a free-standing (111) film of 10 cation layers cut from polar orthorhombic (Pca21) HfO2, polar axis c, with 1 × (OH⁻ added on the positive face and H⁺ added on the negative face) per 45 Å² cell
functional: r²SCAN on r²SCAN+rVV10 geometries
remark: not checked against measurements; sensitive to the arrangement of H
E_vac(P+ face) − E_vac(P− face): 0.84 eV